Relaxed structures from a DFT study of a P vacancy near the interface of Al2O3 on In-terminated InP(001)

They can include metastable forms and reference structures, such as a clean host or a free molecule. Learned potentials proposed many of the starting structures, and made any amorphous part.

A periodic cell (Al58H2In56O98P47, charge -1), relaxed in HSE06:
261
Lattice="11.8136 0 0 0 11.8136 0 0.3338 0.4991 31.6408" pbc="T T T"
In 6.423 5.701 0.02
In 0.509 0.123 0.082
O 7.851 10.808 0.113
In 8.975 3.057 0.159
In 11.492 6.294 0.18
In 2.743 3.31 0.256
In 6.056 0.025 0.437
In 8.903 9.206 0.899
In 2.915 9.082 0.976
P 4.492 4.753 1.564
P 7.39 1.776 1.696
P 10.262 4.653 1.699
P 1.509 1.712 1.826
P 1.333 7.423 1.844
P 7.283 7.48 1.766
P 10.609 10.772 1.85
P 4.513 10.638 2.03
In 5.864 3.265 3.148
In 8.931 0.3 3.2
In 11.779 3.195 3.191
In 3.018 6.071 3.223
In 8.807 6.089 3.258
In 11.817 9.113 3.317
In 2.934 0.321 3.39
In 5.934 8.987 3.362
P 4.485 1.785 4.734
P 10.314 1.783 4.737
P 1.485 4.63 4.68
P 7.329 4.647 4.731
P 10.306 7.592 4.704
P 7.448 10.578 4.668
P 4.367 7.59 4.766
P 1.496 10.566 4.788
In 5.939 0.229 6.165
In 11.78 0.26 6.19
In 2.939 3.19 6.212
In 8.824 3.208 6.226
In 5.874 6.126 6.222
In 11.814 6.128 6.167
In 8.861 9.094 6.195
In 2.937 9.091 6.266
P 7.342 7.643 7.649
P 1.451 1.719 7.667
P 7.364 1.712 7.676
P 4.388 4.668 7.686
P 10.311 4.694 7.666
P 1.431 7.608 7.68
P 4.436 10.593 7.655
P 10.308 10.593 7.656
In 2.922 0.225 9.139
In 11.782 3.204 9.147
In 8.808 6.168 9.138
In 11.762 9.109 9.14
In 8.835 0.239 9.163
In 5.874 3.19 9.15
In 2.903 6.131 9.165
In 5.871 9.104 9.159
P 4.41 1.689 10.592
P 10.303 1.732 10.611
P 1.423 4.677 10.634
P 7.306 4.716 10.605
P 4.381 7.618 10.607
P 10.252 7.67 10.597
P 1.424 10.578 10.603
P 7.336 10.586 10.617
In 11.761 0.237 12.11
In 5.886 0.251 12.122
In 2.939 3.158 12.056
In 8.804 3.237 12.054
In 11.726 6.204 12.066
In 2.865 9.055 12.076
In 8.773 9.114 12.129
In 5.821 6.165 12.153
P 1.436 1.739 13.538
P 7.348 1.795 13.535
P 10.25 4.726 13.514
P 4.358 10.535 13.491
P 4.314 4.661 13.578
P 1.369 7.646 13.581
P 7.325 7.623 13.618
P 10.21 10.642 13.563
In 2.246 5.563 14.896
In 2.908 12.024 14.946
In 5.863 3.25 15.035
In 11.822 3.351 15.004
In 11.549 9.031 15.013
In 5.786 9.105 15.05
In 8.913 0.48 15.091
In 8.858 6.161 15.119
P 4.573 1.491 16.395
P 4.37 7.353 16.382
P 1.332 10.584 16.362
P 7.199 10.822 16.414
P 10.582 1.701 16.593
P 7.404 4.584 16.597
P 10.408 7.492 16.65
In 8.748 9.144 17.449
In 2.846 8.942 17.506
In 3.107 2.92 17.747
In 6.257 6.457 17.88
In 8.936 2.955 18.047
In 1.962 5.433 18.282
In 6.085 0.363 18.402
O 1.495 7.475 18.375
O 7.247 8.109 18.545
In 1.121 11.675 18.631
O 1.639 1.861 18.89
O 7.799 1.392 19.125
O 2.76 10.308 19.145
O 4.568 3.248 19.224
H 9.489 3.998 19.31
O 8.634 10.172 19.362
O 3.491 5.907 19.749
O 4.412 0.656 19.769
Al 0.842 8.119 19.837
O 0.85 4.521 19.945
Al 7.143 9.253 19.889
O 5.65 10.179 19.851
O 6.14 5.818 19.96
O 11.246 9.133 19.962
Al 4.759 4.738 20.056
Al 1.192 2.814 20.294
Al 10.098 10.595 20.313
Al 4.035 10.81 20.282
O 11.662 11.58 20.25
Al 4.452 2.169 20.786
Al 8.002 1.382 20.926
O 11.816 6.975 20.91
O 11.462 2.395 21.028
O 2.274 8.265 20.964
O 6.3 2.133 21.171
Al 3.157 6.787 21.209
O 9.577 0.428 21.298
O 2.675 2.866 21.282
Al 0.499 5.414 21.403
O 7.196 8.207 21.382
Al 6.267 6.68 21.529
O 4.824 3.979 21.649
Al 10.871 8.361 21.64
O 8.567 3.018 21.719
O 9.546 9.623 21.72
Al 11.409 0.717 21.807
O 3.18 10.611 21.928
Al 10.292 3.197 22.128
O 2.175 5.604 22.145
O 7.357 11.919 22.14
Al 6.769 3.624 22.16
O 4.61 6.891 22.154
O 4.325 1.083 22.373
O 10.927 4.851 22.371
Al 2.146 9.233 22.499
O 1.267 0.871 22.572
Al 3.113 4.03 22.618
O 6.967 5.408 22.563
O 9.789 7.38 22.681
Al 8.404 8.586 22.728
O 0.34 9.087 22.674
Al 6.006 1.024 22.819
Al 8.981 11.466 22.992
Al 2.876 12.07 23.015
O 10.86 11.47 23.254
O 10.997 2.308 23.483
O 6.528 2.638 23.602
Al 10.239 5.976 23.623
O 2.86 8.067 23.692
O 1.621 3.706 23.769
O 4.153 4.729 23.903
O 8.506 9.976 23.914
Al 1.043 2.015 23.964
Al 3.808 6.536 23.987
Al 11.813 10.243 24
O 7.558 7.701 24.062
O 8.844 1.078 24.155
O 1.83 10.335 24.195
Al 7.24 5.995 24.257
O 8.932 5.183 24.464
O 6.175 0.396 24.6
O 2.8 1.212 24.55
O 11.697 6.335 24.579
Al 7.352 1.694 24.809
Al 1.171 5.086 24.863
O 5.281 6.822 24.897
Al 10.288 1.628 25.105
Al 2.404 8.937 25.172
Al 8.151 8.95 25.329
O 12.072 1.413 25.429
Al 5.04 4.562 25.412
O 6.779 4.761 25.437
O 2.593 5.956 25.378
O 11.005 9.566 25.411
O 6.349 9.563 25.632
O 9.433 7.598 25.773
Al 8.507 4.119 25.918
Al 11.35 7.76 25.859
O 10.201 3.315 25.994
Al 3.687 1.402 26.073
Al 5.401 8.153 26.07
Al 6.082 11.244 26.083
O 7.822 2.485 26.249
O 4.6 2.972 26.151
O 1.247 8.306 26.323
O 3.717 8.751 26.307
O 9.729 0.468 26.516
O 1.036 4.285 26.453
O 4.574 11.833 26.76
O 8.593 9.728 26.917
Al 10.27 10.52 26.887
Al 0.751 0.977 27.018
O 4.487 5.328 27.023
Al 2.611 5.094 27.145
Al 11.414 3.593 27.249
O 11.099 6.548 27.2
Al 9.333 6.649 27.25
O 12.062 11.176 27.247
O 2.39 1.445 27.32
O 6.573 7.452 27.26
O 6.933 12.092 27.433
O 8.654 5.052 27.453
Al 8.422 1.294 27.608
Al 2.592 8.104 27.7
Al 4.798 3.651 27.903
O 11.539 2.001 28.059
O 1.928 6.445 28.096
Al 5.553 6.329 28.266
Al 7.676 8.861 28.27
O 3.061 3.806 28.376
O 10.824 9.428 28.426
O 4.162 7.576 28.486
Al 5.38 12.193 28.543
O 4.874 2.091 28.649
O 6.157 4.629 28.635
Al 12.094 6.147 28.563
O 8.852 7.475 28.675
O 6.119 9.677 28.664
O 8.561 2.691 28.763
O 11.685 4.442 28.82
O 2.005 9.536 28.823
Al 0.412 10.376 28.78
Al 7.88 4.263 28.917
Al 3.057 1.936 28.954
O 9.202 12.145 29.068
O 3.687 11.954 29.341
Al 10.657 1.236 29.428
Al 5.166 8.551 29.564
Al 10.026 8.405 29.684
O 11.492 7.119 29.82
O 8.502 9.554 29.765
O 6.069 7.069 29.944
O 11.789 11.72 29.902
Al 3.023 10.505 29.952
Al 8.023 11.209 29.994
O 6.433 12.044 30.028
O 1.725 2.155 30.145
Al 0.561 3.497 30.186
O 8.095 4.832 30.63
O 10.893 2.505 30.727
O 4.151 9.36 30.7
H 4.246 3.007 30.88
O 1.272 4.737 31.212
O 10.361 8.427 31.439
O 2.098 10.829 31.402

A periodic cell (Al116H4In112O196P95, charge +3), relaxed in HSE06:
523
Lattice="11.8136 11.8136 0 -11.8136 11.8136 0 0.3338 0.4991 31.6408" pbc="T T T"
In -5.386 5.71 0.008
In -5.382 17.528 0.009
O -3.945 10.822 0.112
O 7.874 10.824 0.104
In -11.304 11.946 0.066
In 0.514 11.946 0.073
In -2.84 3.06 0.154
In 2.74 3.322 0.225
In -0.318 6.299 0.172
In -2.839 14.876 0.151
In 2.743 15.134 0.226
In -0.321 18.12 0.167
In -5.746 11.837 0.44
In 6.069 11.834 0.434
In -2.9 9.217 0.895
In 8.916 9.22 0.892
In -8.886 9.087 0.973
In 2.933 9.084 0.975
P 4.518 4.74 1.561
P 4.518 16.552 1.563
P -1.527 4.643 1.7
P -4.397 13.579 1.704
P 7.415 13.576 1.705
P -1.526 16.46 1.696
P 1.544 1.708 1.816
P 1.363 7.412 1.845
P -4.497 7.472 1.773
P 7.32 7.474 1.773
P 1.546 13.522 1.819
P 1.361 19.226 1.843
P -1.178 10.76 1.858
P 10.637 10.761 1.857
P -7.27 10.62 2.04
P 4.547 10.62 2.04
In -5.913 15.074 3.138
In 5.899 15.071 3.139
In 0.006 3.187 3.173
In -2.965 6.082 3.249
In 3.065 6.067 3.208
In -2.847 12.108 3.193
In 8.968 12.107 3.193
In 0.005 15.003 3.171
In -2.962 17.896 3.248
In 3.062 17.882 3.208
In 0.044 9.101 3.305
In 0.044 20.915 3.306
In -5.84 8.975 3.355
In 5.977 8.975 3.354
In -8.84 12.135 3.371
In 2.975 12.134 3.371
P -1.442 1.761 4.742
P -4.431 4.628 4.736
P 1.546 4.611 4.677
P -1.451 7.572 4.713
P -4.314 10.557 4.677
P 7.501 10.556 4.678
P -7.274 13.579 4.739
P -1.444 13.576 4.741
P 4.537 13.578 4.74
P -4.427 16.441 4.736
P 1.542 16.427 4.675
P -1.451 19.386 4.714
P -7.39 7.572 4.78
P 4.427 7.571 4.779
P -10.26 10.55 4.787
P 1.551 10.553 4.785
In 0.077 6.11 6.142
In 6.001 12.023 6.149
In 0.075 17.924 6.146
In 0.029 0.236 6.173
In -2.932 3.186 6.206
In 3.005 3.179 6.194
In -5.87 6.112 6.212
In 5.951 6.114 6.209
In -2.888 9.079 6.182
In 3.008 9.09 6.246
In 8.924 9.077 6.184
In -5.812 12.026 6.152
In 0.03 12.056 6.174
In -2.927 15.003 6.212
In 2.999 14.992 6.193
In -8.809 9.086 6.254
P 1.534 1.689 7.669
P 4.478 4.64 7.693
P -1.415 4.658 7.657
P -4.38 7.614 7.668
P 1.519 7.589 7.678
P 7.433 7.611 7.673
P -7.294 10.57 7.677
P -1.424 10.557 7.67
P 4.516 10.57 7.676
P 10.389 10.556 7.671
P -4.37 13.491 7.691
P 1.522 13.513 7.671
P 7.437 13.493 7.687
P -1.413 16.472 7.664
P 4.466 16.456 7.689
P 1.517 19.398 7.684
In 0.04 3.156 9.11
In -2.888 6.137 9.11
In 3.015 6.132 9.126
In -5.847 9.079 9.149
In 0.042 9.073 9.122
In 5.967 9.082 9.146
In -8.796 12.031 9.125
In 3.016 12.044 9.116
In 8.912 12.014 9.142
In -5.849 14.978 9.134
In 0.049 14.989 9.139
In 5.944 14.97 9.127
In 2.996 17.925 9.143
In -2.877 17.959 9.118
In 0.032 20.877 9.125
In -2.884 12.023 9.151
P -4.378 4.662 10.585
P 1.514 4.658 10.597
P -1.412 7.587 10.633
P 4.501 7.569 10.639
P -4.357 10.54 10.642
P 7.436 10.549 10.642
P 1.512 10.569 10.593
P -7.322 13.504 10.63
P -1.407 13.497 10.641
P 4.464 13.519 10.627
P 10.406 13.49 10.63
P -4.343 16.459 10.6
P 1.503 16.483 10.634
P -1.421 19.412 10.645
P 4.501 19.38 10.619
P 1.528 22.353 10.597
In 2.99 3.193 12.016
In 2.985 9.082 12.001
In 8.886 14.983 12.017
In 2.968 20.825 12.026
In 0.058 6.099 12.08
In 6.047 6.124 12.083
In -2.893 9.045 12.092
In 8.9 9.056 12.094
In 0.079 12.033 12.117
In 11.854 11.963 12.079
In -5.806 12.056 12.083
In 5.961 12.056 12.071
In -2.86 15.012 12.082
In 2.978 15.003 12.072
In 0.049 17.946 12.134
In 5.978 17.914 12.102
P -7.325 10.488 13.428
P 1.567 1.702 13.544
P 4.453 10.524 13.479
P 7.431 13.572 13.548
P -1.436 4.626 13.592
P -4.297 7.522 13.612
P 1.493 7.624 13.595
P 7.485 7.571 13.646
P -1.418 10.51 13.575
P 10.342 10.537 13.601
P -4.339 13.563 13.569
P 1.505 13.573 13.593
P -7.28 16.378 13.559
P -1.409 16.453 13.626
P 4.469 16.453 13.568
P 1.514 19.448 13.624
In 3.371 6.422 14.704
In -0.295 2.773 14.822
In -5.833 9.081 14.903
In -8.763 11.939 14.888
In 3.029 12.045 14.914
In 6.003 9.18 14.961
In 8.822 12.032 15.01
In -2.803 12.111 14.991
In 2.986 17.908 15.031
In 0 9.069 15.124
In -5.798 14.982 15.126
In 5.891 14.957 15.053
In -0.06 20.835 15.106
In -2.947 5.962 15.158
In 0.048 15.018 15.16
In -2.831 17.901 15.156
P -4.358 10.609 16.315
P 1.41 10.738 16.417
P -6.972 13.048 16.369
P 4.583 19.402 16.427
P 1.373 22.581 16.386
P 4.637 7.587 16.51
P 7.253 10.75 16.494
P 4.625 13.263 16.466
P -1.399 13.468 16.637
P 1.565 16.508 16.603
P -1.323 7.358 16.683
P 10.282 13.429 16.653
P -4.339 16.396 16.653
P 7.329 16.388 16.658
P -1.316 19.268 16.742
In 2.931 20.925 17.425
In 2.911 9.057 17.471
In -2.958 9.025 17.601
In 8.815 9.111 17.556
In 3.035 14.739 17.674
In -5.565 6.465 17.995
In -5.437 18.204 18.026
In -8.439 13.782 18.131
In 0.22 0.467 18.164
In 0.289 12.279 18.203
In -2.937 14.8 18.177
In 8.736 14.835 18.175
In -5.376 11.899 18.296
O 1.408 7.933 18.42
O 1.466 19.777 18.354
In 6.015 12.168 18.494
In 0.492 17.973 18.483
O -4.548 8.129 18.636
O 7.271 8.12 18.602
O 1.404 2.145 18.66
In 0.01 6.447 18.707
O 1.481 13.854 18.791
O 7.747 13.23 19.147
H -2.176 4.091 19.195
O -4.001 13.206 19.157
O -7.336 15.103 19.199
O 4.408 15.126 19.167
O -9.12 10.13 19.281
O 2.689 10.115 19.309
O -3.232 10.272 19.328
H -2.194 15.871 19.3
O 8.617 10.24 19.352
O 3.382 6.002 19.673
O 3.326 17.793 19.677
O 0.595 4.723 19.828
Al 1.289 9.054 19.779
O 5.63 10.274 19.811
O -6.15 10.403 19.768
O 4.28 12.492 19.758
O -7.778 12.587 19.775
Al 1.302 20.816 19.751
Al 7.129 9.303 19.934
O 0.651 16.409 19.922
Al 4.555 4.804 20.015
Al -4.696 9.316 19.961
O -0.443 9.328 20.011
Al 4.541 16.625 20.022
O -5.761 17.601 19.994
O 6.014 17.642 19.973
O -0.388 21.197 20.017
O -0.31 11.779 20.11
O 11.489 11.843 20.074
Al 1.058 3.03 20.163
Al 10.08 10.68 20.346
Al 3.962 10.845 20.341
Al -7.893 10.9 20.309
Al 1.083 14.734 20.259
Al -1.762 10.689 20.351
O -0.119 18.766 20.612
O -0.275 6.941 20.725
Al 4.339 14.035 20.768
Al -7.45 14.077 20.851
O -0.434 2.539 20.968
Al -3.895 13.231 20.987
Al 7.92 13.24 20.972
O -0.45 14.278 21.004
Al 3.041 6.802 21.142
O 2.175 8.302 21.113
O -5.598 13.979 21.144
O 6.207 13.988 21.124
O 2.242 20.137 21.09
O 2.518 3 21.177
O 2.557 14.737 21.242
Al 3.024 18.601 21.16
O -2.332 12.26 21.345
O 9.494 12.286 21.334
Al 0.364 5.492 21.436
O 7.115 8.226 21.382
O -4.75 8.252 21.403
Al 0.375 17.314 21.407
Al -0.876 20.16 21.503
Al -5.682 6.705 21.558
Al 6.153 6.708 21.559
Al -0.936 8.387 21.573
O -2.354 9.545 21.582
O -7.122 15.815 21.62
O 4.705 15.816 21.601
O -2.286 21.354 21.594
O -3.322 14.87 21.703
O 8.485 14.889 21.675
Al -0.489 12.63 21.846
Al 11.335 12.675 21.827
O -8.659 10.644 21.965
O 3.132 10.626 21.979
Al -1.611 3.271 22.13
O 2.03 5.649 22.106
O 4.486 6.904 22.142
O 7.268 11.953 22.134
Al -1.596 15.07 22.145
Al 6.635 15.483 22.137
O 2.041 17.448 22.136
O 4.476 18.702 22.144
O -4.555 11.942 22.151
Al -5.142 15.478 22.154
O 4.239 12.942 22.343
O -0.971 4.899 22.432
O -7.574 12.961 22.365
O -0.956 16.703 22.409
O -10.595 12.736 22.538
Al 2.987 4.098 22.598
Al 2.108 9.246 22.64
O 1.201 12.704 22.561
Al 3.001 15.884 22.611
O -4.95 17.243 22.569
O 6.859 17.251 22.561
O -1.984 19.202 22.626
Al 2.132 21.061 22.617
O -2.023 7.425 22.689
Al -3.43 8.577 22.714
Al 8.435 8.565 22.681
O 0.286 9.078 22.697
O 0.316 20.862 22.679
Al 5.912 12.861 22.827
Al -5.898 12.86 22.855
Al -2.914 11.52 23.039
Al 8.918 11.519 23.012
Al -9.012 12.101 23.021
Al 2.81 12.108 23.013
O -1.024 11.445 23.208
O 10.816 11.455 23.18
O -0.881 2.26 23.392
O -0.886 14.077 23.432
O -5.362 14.47 23.588
O 6.451 14.468 23.57
Al -1.651 6.049 23.697
Al -1.634 17.847 23.668
O 1.546 3.735 23.761
O 2.834 8.096 23.789
O 8.506 9.98 23.85
O 1.551 15.528 23.774
O 2.846 19.915 23.782
O 4.078 4.753 23.881
O -3.326 9.982 23.874
O 4.09 16.551 23.881
Al 1.005 2.037 23.96
Al 3.772 6.566 24.006
O -4.28 7.71 24.044
O 7.568 7.706 24.018
Al -0.078 10.24 24.011
Al 1 13.836 23.976
Al 3.759 18.366 24.003
Al -0.076 22.036 23.968
O 8.776 12.932 24.147
O 1.756 10.334 24.233
O -3.049 12.932 24.168
O 1.771 22.165 24.202
Al -4.681 6.022 24.272
Al -4.658 17.838 24.268
O -2.968 5.206 24.463
O -9.076 13.043 24.549
O 2.741 13.034 24.548
O -2.951 17.013 24.457
O -0.152 6.367 24.602
O -5.711 12.234 24.605
O 6.108 12.232 24.588
O -0.149 18.169 24.596
Al -4.548 13.547 24.832
Al 7.273 13.542 24.805
Al 1.12 5.112 24.887
O 5.279 6.854 24.864
Al 1.121 16.913 24.88
O 5.266 18.655 24.867
Al -1.59 13.459 25.124
Al 10.225 13.461 25.109
Al 2.367 20.797 25.241
Al -3.687 8.958 25.315
Al 2.364 8.971 25.258
Al 8.136 8.962 25.289
O 0.196 1.441 25.405
O 2.557 5.962 25.392
O -0.86 9.575 25.43
O 0.195 13.23 25.419
Al 4.969 16.345 25.399
Al -6.838 16.352 25.393
O -5.1 16.566 25.419
O 6.705 16.559 25.422
O 2.558 17.764 25.386
O -0.848 21.387 25.402
O -5.491 9.572 25.605
O 6.328 9.571 25.591
O -2.402 19.407 25.746
O -2.409 7.59 25.754
Al -3.37 4.135 25.909
Al -0.492 7.778 25.892
Al -3.361 15.953 25.911
Al -0.487 19.586 25.873
O -1.656 3.336 25.959
O -1.656 15.144 25.975
Al -6.442 8.166 26.067
Al 5.378 8.172 26.069
Al -5.777 11.242 26.087
Al 6.043 11.243 26.071
Al -8.173 13.208 26.078
Al 3.641 13.201 26.077
O -7.254 14.77 26.133
O 4.553 14.765 26.139
O 7.777 14.31 26.242
O -4.039 14.321 26.263
O 1.206 8.324 26.383
O 3.696 8.752 26.359
O 1.211 20.14 26.365
O 3.694 20.574 26.35
O 0.992 4.287 26.457
O -2.134 12.289 26.505
O 9.686 12.289 26.488
O 0.992 16.096 26.459
O 4.53 11.815 26.746
O -7.289 11.82 26.753
O -3.256 9.726 26.909
O 8.563 9.729 26.888
Al -1.586 10.53 26.909
Al 10.236 10.528 26.882
Al 0.702 0.99 26.996
O 4.458 5.321 27.006
Al 0.703 12.797 27.013
O 4.453 17.13 27.01
Al -0.455 3.604 27.244
Al 2.579 5.09 27.153
O -0.755 6.545 27.206
Al -2.521 6.649 27.243
O -5.274 7.449 27.245
O 6.54 7.452 27.246
Al 2.576 16.899 27.153
O -0.749 18.361 27.199
Al -2.513 18.467 27.235
O 0.211 23 27.232
O 0.205 11.184 27.254
O 2.345 13.249 27.316
O -9.471 13.257 27.313
Al -0.451 15.416 27.253
O -3.204 5.054 27.444
O -4.921 12.101 27.422
O 6.896 12.096 27.414
O -3.199 16.872 27.445
Al -3.429 13.113 27.614
Al 8.386 13.109 27.599
Al 2.567 19.907 27.737
Al 2.568 8.09 27.752
Al -7.04 15.462 27.896
Al 4.77 15.457 27.9
O -0.323 2.008 28.04
O 1.896 6.432 28.111
O -0.32 13.82 28.053
O 1.897 18.249 28.103
Al 5.53 6.327 28.263
Al -4.17 8.86 28.268
Al 7.648 8.867 28.252
Al 5.526 18.137 28.262
O 3.034 3.797 28.368
O -1.024 9.432 28.43
O 3.032 15.607 28.373
O -1.021 21.25 28.413
O 4.135 7.549 28.525
Al 5.355 12.178 28.542
O 4.134 19.366 28.513
Al 0.244 6.14 28.564
O -5.732 9.678 28.637
O 6.081 9.68 28.626
Al -6.462 12.186 28.55
O -6.967 13.897 28.632
O 4.848 13.891 28.633
O -5.686 16.443 28.635
O 6.124 16.44 28.637
Al 0.246 17.957 28.56
O -2.992 7.477 28.668
O -2.987 19.298 28.657
O -0.17 4.438 28.823
O 1.976 9.533 28.848
Al 0.384 10.375 28.784
O -3.274 14.505 28.768
O 8.535 14.502 28.753
O -0.166 16.255 28.827
O 1.977 21.352 28.835
Al 0.386 22.195 28.765
Al -8.786 13.745 28.944
Al 3.031 13.738 28.946
Al -3.96 16.078 28.917
Al 7.849 16.072 28.916
O 9.186 12.14 29.041
O -2.63 12.138 29.052
O -8.154 11.957 29.34
O 3.663 11.95 29.337
Al -1.18 13.048 29.432
Al 10.634 13.05 29.421
Al -6.666 8.55 29.56
Al 5.156 8.553 29.56
Al -1.815 8.4 29.684
Al -1.813 20.223 29.671
O -0.351 7.117 29.819
O -3.347 9.547 29.768
O 8.469 9.553 29.753
O -0.347 18.938 29.813
O -5.74 7.08 29.937
O 6.083 7.084 29.937
O -0.044 11.722 29.909
O -0.04 23.539 29.895
Al -8.813 10.507 29.956
Al 3.005 10.505 29.961
Al -3.8 11.208 29.995
Al 8.018 11.213 29.986
O -5.394 12.036 30.031
O 6.422 12.035 30.026
O 1.704 2.158 30.145
O 1.708 13.967 30.148
Al 0.54 3.501 30.181
Al 0.545 15.313 30.183
O -3.729 4.826 30.63
O -3.726 16.646 30.63
O -0.936 2.501 30.726
O -7.673 9.369 30.697
O 4.15 9.37 30.7
O -0.933 14.315 30.731
H -7.564 14.858 30.845
H 4.253 14.851 30.85
O 1.259 4.74 31.207
O 1.264 16.551 31.209
O -1.458 8.43 31.438
O -9.716 10.836 31.42
O 2.103 10.835 31.424
O -1.459 20.251 31.427
